Computed values

Pb2O3(11-20) [R-3, #148], 5.8 Å film
functional: DFT-PBEsol
E_surf: 0.59 J/m^2